DFT results

Q: What does PET-OMat-S (machine-learned potential) give for MnNi3S4 (P-43m) (remark: without LO-TO splitting)?
A: The highest Γ-point phonon frequency is 427 cm-1.

Q: What does PBEsol+D3(BJ) give for ordered GaTe$_{0.5}$S$_{0.5}$ (P3m1, No. 156) (P3m1 order with 33% unlike pairs) (remark: doubtful: it includes the strain energy of another functional's geometry)?
A: The energy relative to the ordered P63mc structure is -0.390 meV per atom.

Q: What does DFT-r2SCAN give for LaLiTe$_2$ (R$\bar{3}$m, No. 166)?
A: The ΔH$_f$ is -1.60 eV atom⁻¹.

Task: estimate the DFT-PBEsol result for sulfur (S) (P3$_2$21, No. 154) (remark: without LO-TO splitting).
Answer: highest Γ-point phonon frequency 473 cm-1
Experimentally, S (orthorhombic (rhombic), Fddd) has a highest zone-centre phonon of 477 cm⁻¹ (100 K, Raman-active Ag internal mode, Raman scattering).